DFT results

r2SCAN gives MoMn2B4 [No. 71] a G of 205 GPa and a modulus of elasticity of 488 GPa.
PBEsol gives Zr2WRe3 [No. 194] a G of 65 GPa and a modulus of elasticity of 180 GPa.
r2SCAN gives MgVSiO4 [Cmcm] a G of 63 GPa and a modulus of elasticity of 166 GPa.
r2SCAN+U predicts that Li4Mn8Fe3GaO16 [P-4m2] has a G of 32 GPa and a modulus of elasticity of 87 GPa.
r2SCAN predicts that Lu2Zr2O7 [No. 38] has a G of 78 GPa and a modulus of elasticity of 206 GPa.
r2SCAN+rVV10 predicts that La2CuMnO6 [No. 2] has a G of 66 GPa and a modulus of elasticity of 174 GPa.
r2SCAN gives Nb3Mn6GaGe2 [No. 71] a G of 42 GPa and a modulus of elasticity of 113 GPa.
r2SCAN gives BaAu2(AsO4)2 [No. 2] a G of 19 GPa and a modulus of elasticity of 50 GPa.
r2SCAN+rVV10 predicts that antimony arsenide [No. 55] has a G of 16 GPa and a modulus of elasticity of 41 GPa.
r2SCAN+U gives FeAlO3 [No. 161] a G of 122 GPa and a modulus of elasticity of 312 GPa.
r2SCAN gives Ti15MnC10 [No. 160] a G of 120 GPa and a modulus of elasticity of 291 GPa.
r2SCAN+rVV10 gives Ba2Sr4PbBiON [No. 47] a G of 35 GPa and a modulus of elasticity of 83 GPa.